Calculated properties

AlF₃ (aluminium fluoride), knocked-on aluminum atom, α-AlF₃, coordination 6 (F), 176-atom cell at 0 K, knock-on direction ≈3° from [101̄0] and 40° from the nearest bonded neighbour, miss distance 1.1 Å to the F atom 1.4 Å ahead; r²SCAN molecular dynamics; max. PKA displacement (E_PKA = 35.7 eV) 4.26 Å; max. PKA displacement (E_PKA = 42.8 eV) 4.83 Å; max. PKA displacement (E_PKA = 51.4 eV) 5.71 Å; max. PKA displacement (E_PKA = 61.6 eV) 6.39 Å; max. PKA displacement (E_PKA = 74 eV) 6.60 Å; max. PKA displacement (E_PKA = 81 eV) 6.61 Å